DFT results

At the r2SCAN+rVV10 level, a freestanding polar orthorhombic (Pmn2_1) HfO$_2$ (101) slab with 6 cation layers (indices based on a 3.4 × 5.1 × 3.8 Å cell, 1 H$_2$O uptake on each face per 26 Å² cell, faces named relative to the as-cut polar direction) (remark: not checked against measurements; the film left that phase as it relaxed, and what it became depends on the search) shows a mean bond length of oxygen with 2 cation neighbours on the positively polarised face of 1.98 angstrom, a ⟨q$_{Bader}$⟩ of O_2c at the positive polar surface of -1.26 e, a mean bond length of oxygen with 3 cation neighbours on the positively polarised face of 2.11 angstrom, a ⟨q$_{Bader}$⟩ of O_3c at the positive polar surface of -1.33 e, an average bond length of OH coordinated to 2 cations on the positively polarized surface of 2.15 angstrom and a mean Bader charge of μ_2-OH on the face at the positive end of the polarization of -0.67 e.
At the r2SCAN+rVV10 level, a freestanding (100)-oriented Hf$_{0.5}$Zr$_{0.5}$O$_2$ thin film 3 cation layers thick, cut from the ferroelectric orthorhombic Pca2_1 phase (polarization along the c axis, alternating Hf/Zr layers, bare surfaces) (remark: not checked against measurements; it may have no barrier to the lower form; only metastable) shows an average metal–oxygen bond distance for O bonded to 2 cations at the negatively poled surface of 1.96 angstrom, a mean Bader charge q$_B$ of oxygen with 2 cation neighbours at the negatively polarised face of -1.20 e, an average metal–oxygen bond distance for O bonded to 3 cations at the negatively poled surface of 2.15 angstrom and a mean Bader charge q$_B$ of oxygen with 3 cation neighbours at the negatively polarised face of -1.36 e.